Simulation summary

HSE06 on r2SCAN geometries run on amorphous InGaZnO4, In atom (with a share of the trapped electrons; neighbours O at 2.12, 2.14, 2.27 and 2.44 Å; nearest metal In at 2.81 Å; 1.73 Å from the defect) at an O vacancy (charge 0; the missing O was bonded to 2 In and 1 Zn; nearest metals In at 1.7 Å, In at 2.0 Å, Zn at 2.6 Å, Ga at 3.4 Å and Ga at 3.7 Å) (remark: such values missed their lab check, which had only other elements; a learned potential made the glass) finished: ¹¹⁵In NQCC (C_Q) = -380 MHz, EFG asymmetry parameter η = 0.30